Hg$_{5}$O$_{4}$Br$_{2}$ in Ibam, #72, neutral O vacancy (VO), calculated in a cell of 44 atoms by HSE06 hybrid DFT → calculated largest energy gap near the Fermi level 1.621 eV, calculated HOMO-LUMO energy gap ΔE$_{HL}$ 1.621 eV
Cu$_{2}$Ga$_{2}$S$_{3}$Te in C2, #5 by DSH → calculated largest energy gap near the Fermi level 2.225 eV, calculated HOMO-LUMO energy gap ΔE$_{HL}$ 2.225 eV